Cs2MnSe2 (P2/m) by r2SCAN+rVV10 -> max. atomic moment 4.19 Bohr magnetons, saturation magnetisation μ_0M_s 0.00 T, magnetic energy difference ΔE = E_other − EFM (lowest-energy other order) -131 meV per magnetic atom
KVO2 (C2/m) by r2SCAN+U -> V/N 12.4 A^3/atom
PbTi2O6 (C2/m) by HSE -> V/N 11.9 A^3/atom
Sc3Zr6GaGe7Te (Pmmn) by r2SCAN+rVV10 -> average surface energy of the equilibrium crystal shape 0.58 J/m2, dominant facet family's share of the equilibrium crystal shape (ECS) area 71 %, flatness of the crystal's equilibrium form 4.79, elongation of the Wulff shape 1.06, sphericity of the Wulff shape 0.61, formation energy E_f of 5 nm NPs -0.796 eV per atom
Zr3Pb2N2 (R-3m) by r²SCAN -> density 8.94 g/cm³, E_compound − E_competing phases 94 meV atom⁻¹, cohesion energy 5.73 eV per atom, DOS(EF) 0.61 per eV per atom
NaSr4GaAs2Te3 (P21/c) by r2SCAN+rVV10 -> density 4.69 g/cm³, E_compound − E_competing phases 26 meV atom⁻¹, cohesion energy 3.81 eV per atom
VFe2Co3Pd6 (P4/mmm) by r²SCAN -> V/N 13.3 A^3/atom
Ta3Ru2P2 (I4/mmm), without spin polarization by r²SCAN -> density 12.59 g/cm³, cohesion energy 6.66 eV per atom, DOS(EF) 0.739 per eV per atom